DFT results

r2SCAN on r2SCAN+rVV10 geometries gives a surface Hf atom (bonded to 6 O, and to Cl of the adsorbate; 1.8 Å below the adsorbate-free surface's top heavy atom; one of 2 alike) beside intact adsorbed SiCl4 on hydroxylated monoclinic HfO2(-111), with 2.3 terminal OH and 2.3 bridging OH per nm² (coverage 0.76 per nm²) (remark: at best metastable, as a reacted form is lower) a Bader charge of Hf (ground state) of 2.64 e, a Bader charge of Hf (with the core hole, counting its charge) of 2.77 e and a range of the initial-state Hf 4f7/2 shifts over the like atoms (highest less lowest) of 0.24 eV.